First-principles data

crystal  symmetry  case  method  remark  result
CrTaSe4  Cmmm  -  PBEsol  doubtful: it includes the strain energy of another functional's geometry  formation energy per atom -0.47 eV per atom
CSi7  #146  -  r2SCAN+rVV10  -  electronic DOS in a window of about ±0.2 eV centered on the Fermi energy 0.095 states/eV per atom
RhCoAl2  #123  -  LDA  -  electronic DOS in a window of about ±0.2 eV centered on the Fermi energy 0.436 states/eV per atom; mean magnitude of the group velocity on the Fermi surface 3.085 10⁵ m/s; highest spin magnetic moment among all atomic sites 0.000 μ_B
Al2YScO6  #156  -  MACE-MPA-0 (machine-learned potential)  -  formation energy per atom -3.03 eV per atom
PbSiGe2  P-4m2  -  r2SCAN  -  stiffness matrix element C33 94.17 GPa; stiffness matrix element C44 41.58 GPa; polycrystalline Poisson's ratio ν (Hill average) 0.247; polycrystalline P-wave velocity 4.168 km/s; shear sound speed (polycrystalline) 2.416 km/s; elastic-constant Debye temperature T_D 269.6 K
tantalum disulfide (TaS2)  -  nanosheet  PBE  without LO-TO splitting  highest-frequency Γ mode without LO–TO splitting 385 1/cm
Ba3ZrTi2O9  #25  [001] axis strained uniaxially by -2%  PBEsol  -  atomic volume 13.3 A^3/atom
CuPt-ordered In2AsSb  -  -  PET-OMat-S (machine-learned potential)  -  atomic volume 33.1 A^3/atom